DFT results

Calculations on ZrNb2WO10 (space group P1) with DFT-r2SCAN yield a net magnetic moment of 0.00 μB/atom.
With r²SCAN+rVV10, we obtain for CoSbS (space group P2_13) a net magnetic moment of 0.00 μB/atom.
With r²SCAN+rVV10, we obtain for Sn3S4 (space group C2/m) a net magnetic moment of 0.00 μB/atom.
Calculations on Cu4TiTeSe3 (space group R3m) with DFT-HSE06 yield a net magnetic moment of 0.00 μB/atom.
Calculations on BaSr2GaO4F (space group I4/mcm) with DFT-r2SCAN yield a net magnetic moment of 0.00 μB/atom.
Calculations on ErSi (space group Pnma) with r²SCAN+rVV10 (remark: 4f moments left out) yield a net magnetic moment of 0.00 μB/atom.
Calculations on Cu2ZnSiSeS3 (space group Cm) with DFT-HSE06 yield a net magnetic moment of 0.00 μB/atom.
With r²SCAN+rVV10, we obtain for Pb3Sn (space group P4/mmm) a net magnetic moment of 0.00 μB/atom.
With DFT-r2SCAN, we obtain for ordered Sn0.875Ge0.125O2 (space group Immm) a net magnetic moment of 0.00 μB/atom.
With DFT-r2SCAN, we obtain for BaPbLa2Ga2O8 (space group P-1) a net magnetic moment of 0.00 μB/atom.
With DFT-r2SCAN, we obtain for Y2AuC2 (space group I4/mmm) a net magnetic moment of 0.00 μB/atom.
With r²SCAN+rVV10, we obtain for BiInSnGeTe6 (space group P-3) a net magnetic moment of 0.00 μB/atom.